Computed values

the tetragonal LiMgBN2(100) surface (I-4m2, No. 119) (15.1 Å thick film) was studied in DFT (PBEsol), where its CBM depth below vacuum equals 2.32 eV. The (100) surface of SmRu2Ge2 (I4/mmm) (4.2 Å film) was studied in DFT (PBEsol) (remark: doubtful), where its magnetic moment equals 0.88 Bohr magnetons per atom. Se_{Br} in tetragonal actinium oxybromide (P4/nmm, No. 129) (25% Se substitution) was studied in r2SCAN meta-GGA, where its net magnetic moment of the simulation cell (spin only) equals 1 μB and its highest spin moment of any atom equals 0.653 μB. the monoclinic Ag2Al(010) surface (Cm, No. 8) (8.7 Å thick film) was studied in r2SCAN meta-GGA, where its WF equals 4.25 eV. Within HSE06 hybrid DFT, Bi_{As} in tetragonal Cu3AsTe4 (I-42m, No. 121) (sublattice concentration 1/4) is found to have a DOS near EF (about ±0.4 eV) of 0.194 states/eV per atom. trigonal Sn3Pt2S8Se2 (P3m1, No. 156) was studied in rVV10, where its calculated ε(lowest unoccupied) − ε(highest occupied) equals 0.137 eV. rhombohedral Ba8Ir4CuAu3 (R3m, No. 160) was studied in DFT (PBEsol), where its volume per atom equals 36.0 Å^3/atom. Within r2SCAN+rVV10, Co_{Al} in orthorhombic Y3AlO6 (Cmc21, No. 36) (sublattice concentration 1/4) is found to have a net magnetic moment of the simulation cell (spin only) of 4 μB and a highest spin moment of any atom of 2.716 μB. the monoclinic RhPt8Pd2(001) surface (C2/m, No. 12) (5.9 Å thick film) was studied in r2SCAN meta-GGA, where its ⟨dNN⟩ equals 2.647 Å, its slab thickness between the outermost nuclei equals 4.984 Å and its shortest nearest-neighbor distance equals 2.553 Å. Within HSE06 hybrid DFT, the rhombohedral Sr2SbBr(11-20) surface (R-3m, No. 166) (7.1 Å thick film) is found to have an E_surf of 0.60 J/m^2. Within DFT (PBEsol), a (110) surface slab of TiAu2Al (approximately 9 Å thick) is found to have a magnetic moment of 0.28 Bohr magnetons per atom. Within MACE-MPA-0 (machine-learned potential), monoclinic Pd5Ni7 (C2/m, No. 12) is found to have a bulk modulus B of 178 GPa. Within DFT (PBEsol), VCo2NiSi5 (P3m1) is found to have a DOS near EF (about ±0.4 eV) of 0.312 states/eV per atom. Within r2SCAN meta-GGA, the monoclinic Au3GaSn(010) surface (P21/m, No. 11) (6.3 Å thick film) is found to have a ⟨dNN⟩ of 2.624 Å, a slab thickness between the outermost nuclei of 5.044 Å and a shortest nearest-neighbor distance of 2.472 Å. Within HSE12+SOC, orthorhombic Hf3In5 (Cmmm, No. 65) is found to have a DOS near EF (about ±0.4 eV) of 0.395 states/eV per atom. Within r2SCAN+rVV10, Sn_{Al} (next to 12 Al) in rhombohedral Cu2Al5 (R-3m, No. 166) (sublattice concentration 1/35) is found to have a DOS near EF (about ±0.4 eV) of 0.332 states/eV per atom. Within MACE-MPA-0 (machine-learned potential), Al substituting for O (site 3 of 9) in Ba2Ru7O18 (P-1) (1 in 18) is found to have a ΔE_sub of 0.15 eV. Within DFT (PBEsol), monoclinic Nb3Rh7 (C2/m, No. 12) is found to have a volume per atom of 14.5 Å^3/atom. the orthorhombic ScZr2Bi(110) surface (Cmcm, No. 63) (8.3 Å thick film) was studied in SG4, where its DOS near EF (about ±0.2 eV) equals 1.343 states/eV per atom. Ta substituting for Nb (site 2 of 4) in Nb4MoCN4 (P3m1) (1 in 16) was studied in r2SCAN meta-GGA, where its DOS near EF (about ±0.4 eV) equals 0.168 states/eV per atom. Within MS-B86bl, rhombohedral Mn2CrGeS6 (R3, No. 146) is found to have a DOS near EF (about ±0.4 eV) of 0.292 states/eV per atom, a spin polarization near the Fermi level of 52.59 % and a highest spin moment of any atom of 3.852 μB. V_{Te}× (site 1 of 2) in hexagonal W3Se2Te4 (P-6m2, No. 187) (36-site supercell) was studied in HSE06 hybrid DFT, where its calculated maximum gap around the Fermi energy equals 0.442 eV and its calculated ε(lowest unoccupied) − ε(highest occupied) equals 0.442 eV. Within SevenNet-l3i5 (machine-learned potential), the rhombohedral HfTeH2(11-20) surface (R3m, No. 160) (8.9 Å thick film) is found to have an E_surf of 0.42 J/m^2. P_{S} (next to 2 Nb and 1 W) in a sheet of NbWSnS6 (sublattice concentration 1/30) was studied in r2SCAN+SOC, where its WF equals 5.90 eV. Within HSE06 hybrid DFT, the monoclinic HfPdSi(010) surface (P21/m, No. 11) (7.8 Å thick film) is found to have a WF of 4.44 eV. Zn_{Ag}× (site 2 of 3) in tetragonal Sr2Ag4Zn3In (P-4m2, No. 115) (30-site supercell) was studied in r2SCAN+SOC, where its DOS near EF (about ±0.4 eV) equals 0.456 states/eV per atom. Within r2SCAN meta-GGA, Al_{Ga} in wurtzite-derived β-copper gallium oxide (25% Al substitution) is found to have a lattice parameter a of 5.318 Å, a b-axis length of 6.463 Å, a c-axis length of 5.388 Å, an avg. dopant–NN distance (4 neighbors) of 1.772 Å and a change in cell volume per atom of -1.648 %. V_{Sb}× in cubic TiMn2Sb (Fm-3m, No. 225) (32-atom supercell, referenced to the pure elements) was studied in DFT (PBEsol), where its E_form equals 4.02 eV. A neutral N vacancy (site 4 of 4) in TaNb4CN4 (I4mm) (50-atom cell) was studied in r2SCAN meta-GGA, where its average outward relaxation of the first-neighbor shell around the defect equals -0.180 Å and its maximum displacement of a host atom from its unrelaxed position equals 0.416 Å. N_{i}× in trigonal HfZr2MoN4 (P3m1, No. 156) (32-site supercell) was studied in HSEsol, where its DOS near EF (about ±0.4 eV) equals 0.254 states/eV per atom. Within DFT (PBEsol), v_{Ru}× in tetragonal LaMnRuC2 (I-4m2, No. 119) (25-site supercell) (remark: doubtful: the average over energy may be far from the value at the Fermi level itself, and can even change the other way) is found to have a DOS near EF (about ±0.4 eV) of 0.674 states/eV per atom. Within DFT (PBEsol), Mn_{Fe} in LiFeSi2O6 pyroxene (C2/c, No. 15) (sublattice concentration 1/4) (remark: not the ground state) is found to have a ΔE_sub of -0.98 eV.